DFT results

Calculations on orthorhombic TiSi2 (space group No. 63) (0.2 at.% excess Ti) with RPBE + dilute-defect thermodynamics (remark: the same calculation in r2SCAN missed its lab check on diffusion in compounds; a lower path may exist) yield an apparent activation energy for a-axis diffusion by the Ti vacancy mechanism at 300 °C, vacancy formation plus migration of 6.08 eV, an effective Ea of diffusion by the divacancy mechanism at 300 °C, a direction, sum of formation and migration energies of 4.54 eV and an Ea,eff(Ti_i, ∥a, 300 °C), formation plus migration of 5.06 eV.